Computed values

compound  space group  case  theory  remark  binding energy (positive if they attract) [eV]
Ru (ruthenium)  P63/mmc  pair of substitutional silicon atoms on the Ru sublattice, separated by 2.92 Å, their lattice sites by 2.71 Å, 4 host atoms adjacent to both, 96-site supercell  RPBE on rescaled r2SCAN geometries  the same calculation in r2SCAN missed its lab check on indium's pairs in Cu and Ag; the interaction reaches far, so further shells and periodic images may matter  -0.123